Calculated properties

Crystal	System	Method	Remark	Ga 2p3/2 core ionization energy (relative to the vacuum level of the surface with no adsorbate, calibrated using one experimental peak) [eV]
GaN(10-10), with one F on each top Ga and one H on each top N	surface Ga atom (bonded to 3 N, and to Cl of the adsorbate; 1.6 Å below the adsorbate-free surface's top heavy atom) beside reacted SiMe3Cl (split into C3H9FSi (with F from the slab, with no bond to the surface) and Cl (on Ga)), coverage 1.01 per nm²	r2SCAN ΔSCF on r2SCAN+rVV10 geometries	its lab check passed, but had no case like this; its calibration, in a metal, may not carry over; other products may be lower	1124.01
(010)-oriented β-Ga2O3 with a hydroxylated surface (terminal OH: 5.8 × 10¹⁴ cm⁻², bridging OH: 5.8 × 10¹⁴ cm⁻²)	surface Ga atom (bonded to 4 O, and to N of the adsorbate; 1.9 Å below the adsorbate-free surface's top heavy atom) beside the adsorbed product of the step OH* + NH3 → NH2* + H2O, surface concentration Γ = 0.73 nm⁻²	r2SCAN ΔSCF on r2SCAN+rVV10 geometries	its lab check passed, but had no case like this; its calibration, in a metal, may not carry over; the product may have lower forms	1122.52